Calculated properties

With DD-PBE0 on HSE06 geometries, we obtain for the Mg-Li pair (Mg_Hf–Li_i) in monoclinic HfO2 (charge 0, spin 1/2, about C1 symmetry, nucleus: O with 3 Hf at 2.03 to 2.15 Å, 2.83 Å from the atom with the most spin) (remark: this charge is never the stable one) a ¹⁷O Fermi contact term of -5.74 MHz, a uniaxial hyperfine constant b of the oxygen-17 nucleus (A∥ = a + 2b) of -6.85 MHz, a ¹⁷O quadrupolar coupling constant C_Q of -1.02 MHz and a spin density integrated over the atom's Voronoi cell of 0.038 electrons.
Calculations on the B-vacancy pair (B_Mg–Vac_O) in periclase (MgO) (charge +2, spin 1/2, about Cs symmetry, nucleus: O with 6 Mg at 2.05 to 2.12 Å, 2.1 Å from the atom with the most spin, mean of 2 alike) with HSE06 hybrid DFT yield a ¹⁷O Fermi contact term of -20.7 MHz, a uniaxial hyperfine constant b of the oxygen-17 nucleus (A∥ = a + 2b) of -3.58 MHz, a ¹⁷O quadrupolar coupling constant C_Q of -0.44 MHz, an asymmetry parameter η of 0.68, a spin density integrated over the atom's Voronoi cell of 0.024 electrons and an atomic s spin population ρ_s (PAW sphere) of 0.002 electrons.